Simulation summary

W_Ga with added H near the a-Al2O3/a-InGa3Zn2O8 interface, 0.6 Å into the a-InGa3Zn2O8 from interface 1
functional: HSE06
remark: one site in one model; includes a wider rearrangement of the stack; an unsure charge correction; the passivant doesn't stay bonded at the defect; its depth differs with its charge; not checked against measurements
passivation reaction energy (negative if exothermic) exchanging atoms with H2 molecules (Fermi level at mid-gap of amorphous InGa3Zn2O8): -1.86 eV

Cu_Ga with added H near the a-SiO2/a-InGaZnO4 interface, 2.8 Å into the a-InGaZnO4 from interface 1
functional: HSE06
remark: one site in one model; includes a wider rearrangement of the stack; not checked against measurements
passivation reaction energy (negative if exothermic) exchanging atoms with H2 molecules (Fermi level at mid-gap of amorphous InGaZnO4): -2.13 eV

H-containing Ti_Si complex near the interface of HfO2/SiO2 on Si0.75Ge0.25(001) coherently strained to Si, 3.2 Å into the Si0.75Ge0.25 from interface 1, its upper (001) face against SiO2
functional: HISS
remark: one site in one model; not checked against measurements
passivation reaction energy (negative if exothermic) exchanging atoms with H2 molecules (Fermi level at mid-gap of Si0.75Ge0.25): 0.23 eV

missing O atom with H added, near the boundary of amorphous HfO2 on amorphous In2O3, 5.4 Å into the a-HfO2 from interface 1
functional: HSE06
remark: one site in one model; the defect moves or rebonds away from this site; a lower structure may be missing; the passivant doesn't stay bonded at the defect; includes a wider rearrangement of the stack; not checked against measurements
passivation reaction energy (negative if exothermic) exchanging atoms with H2 molecules (Fermi level at mid-gap of amorphous In2O3): -2.00 eV

an Al vacancy with added 2 H near the interface of amorphous Al2O3 on amorphous InGaZnO4, 1.8 Å into the amorphous Al2O3 from interface 1
functional: HSE06
remark: one site in one model; includes a wider rearrangement of the stack; not checked against measurements
passivation reaction energy (negative if exothermic) exchanging atoms with H2 molecules (Fermi level at mid-gap of amorphous InGaZnO4): -5.75 eV

a Si dangling bond (backed by three N) with added H near the interface of Si3N4 on the polar faces of GaN, 5.1 Å into the amorphous Si3N4 from interface 2, the N face, (000-1), of GaN against Si3N4
functional: r2SCAN
remark: one site in one model; a lower structure may be missing; not checked against measurements
passivation reaction energy (negative if exothermic) exchanging atoms with H2 molecules (Fermi level at mid-gap of GaN): -1.69 eV

missing O atom with H added, near the boundary of amorphous Al2O3 on amorphous SiO2, 1.7 Å into the a-SiO2 from interface 1
functional: r2SCAN
remark: one site in one model; not checked against measurements
passivation reaction energy (negative if exothermic) exchanging atoms with H2 molecules (Fermi level at mid-gap of amorphous Al2O3): -1.16 eV

SiO2 on Si0.5Ge0.5(001) coherently strained to Si, Si dangling bond (backed by two Si and one Ge, a centre of the Pb family) with added H near the interface, Si0.5Ge0.5 side of interface 1, d = 0.9 Å
functional: r2SCAN
remark: one site in one model; a lower structure may be missing; the same calculation in HSE06 missed its lab check
passivation reaction energy (negative if exothermic) exchanging atoms with H2 molecules (Fermi level at mid-gap of Si0.5Ge0.5): -0.98 eV

Si dangling bond (backed by two Si and one O) with added H near the interface of Al-doped HfO2/SiO2 on Si(001), d = 0.6 Å into Si, interface 1: upper Si(001)/SiO2
functional: HSE06
remark: one site in one model; a lower structure may be missing; this method missed its lab check
passivation reaction energy (negative if exothermic) exchanging atoms with H2 molecules (Fermi level at mid-gap of Si): -1.38 eV

O-centered Hf₂O dangling bond near the monolayer MoS2–amorphous HfO2 interface after H addition, 1.2 Å into the a-HfO2 from interface 1
functional: HSE06+D3(BJ)
remark: one site in one model; a lower structure may be missing; not checked against measurements
passivation reaction energy (negative if exothermic) exchanging atoms with H2 molecules (Fermi level at mid-gap of monolayer MoS2): -2.01 eV

an O dangling bond (backed by one Al) with added H near the interface of amorphous Al2O3 on monolayer MoS2, 0.3 Å into the amorphous Al2O3 from interface 2
functional: r²SCAN+rVV10
remark: one site in one model; includes a wider rearrangement of the stack; a lower structure may be missing; not checked against measurements
passivation reaction energy (negative if exothermic) exchanging atoms with H2 molecules (Fermi level at mid-gap of monolayer MoS2): -2.00 eV

substitutional B on the Si site with added H near the Si3N4/Si(001) interface, d_int = 3.8 Å (in Si, from interface #1)
functional: r2SCAN
remark: one site in one model; not checked against measurements
passivation reaction energy (negative if exothermic) exchanging atoms with H2 molecules (Fermi level at mid-gap of Si): 0.04 eV

O vacancy decorated with 2 H atoms in the interfacial region of Al2O3 on In0.5Ga0.5As(110), 0.3 Å from Al2O3/In0.5Ga0.5As interface 1 on the upper (110) face of In0.5Ga0.5As, within the amorphous Al2O3
functional: HSE06
remark: one site in one model; includes a wider rearrangement of the stack; not checked against measurements
passivation reaction energy (negative if exothermic) exchanging atoms with H2 molecules (Fermi level at mid-gap of In0.5Ga0.5As): 0.10 eV

Si-site vacancy with 4 H atoms added, near the interface of SiO2 on (110) Si0.75Ge0.25 strained to Si, Si0.75Ge0.25 side of interface 1, d = 2.9 Å
functional: r2SCAN
remark: one site in one model; includes a wider rearrangement of the stack; its rebonding leaves an atom further out short of a bond; not checked against measurements
passivation reaction energy (negative if exothermic) exchanging atoms with H2 molecules (Fermi level at mid-gap of Si0.75Ge0.25): -1.53 eV

O-vacancy–2H complex near the interface of an orthorhombic Hf0.5Zr0.5O2(100) layer on amorphous SiO2, 5.7 Å into the a-SiO2 from interface 1
functional: r2SCAN
remark: one site in one model; includes a wider rearrangement of the stack; not checked against measurements
passivation reaction energy (negative if exothermic) exchanging atoms with H2 molecules (Fermi level at mid-gap of orthorhombic Hf0.5Zr0.5O2): -1.81 eV

O vacancy with added 2 H near the interface of SiO2 on relaxed Si0.25Ge0.75(001), 0.0 Å into the a-SiO2 from interface 1
functional: HISS
remark: one site in one model; not checked against measurements
passivation reaction energy (negative if exothermic) exchanging atoms with H2 molecules (Fermi level at mid-gap of Si0.25Ge0.75): -0.13 eV

W_Ga with added H near the a-HfO2/a-InGa3Zn2O8 interface, 1.5 Å into the a-InGa3Zn2O8 from interface 1
functional: r2SCAN
remark: one site in one model; includes a wider rearrangement of the stack; not checked against measurements
passivation reaction energy (negative if exothermic) exchanging atoms with H2 molecules (Fermi level at mid-gap of amorphous InGa3Zn2O8): -2.24 eV

O vacancy with added 2 H near the interface of Al2O3 on 4H-SiC(0001), in a-Al2O3 0.8 Å from interface 1, the Si-face 4H-SiC(0001)/a-Al2O3 interface
functional: HSE06
remark: one site in one model; includes a wider rearrangement of the stack; not checked against measurements
passivation reaction energy (negative if exothermic) exchanging atoms with H2 molecules (Fermi level at mid-gap of 4H-SiC): -0.50 eV

an O dangling bond (backed by one Si) with added H near the interface of SiO2 on Si(001) under 1.5% biaxial compression, 5.4 Å into the amorphous SiO2 from interface 1
functional: HSE06
remark: one site in one model; a nearby site is lower; a lower state of another sort isn't counted; a lower structure may be missing; this method missed its lab check
passivation reaction energy (negative if exothermic) exchanging atoms with H2 molecules (Fermi level at mid-gap of Si): -2.49 eV

C on O's site with added H near the interface of amorphous HfO2 on amorphous In3GaZn2O8, 2.5 Å into the amorphous In3GaZn2O8 from interface 1
functional: r2SCAN
remark: one site in one model; includes a wider rearrangement of the stack; its depth differs with its charge; the passivant doesn't stay bonded at the defect; not checked against measurements
passivation reaction energy (negative if exothermic) exchanging atoms with H2 molecules (Fermi level at mid-gap of amorphous In3GaZn2O8): -0.53 eV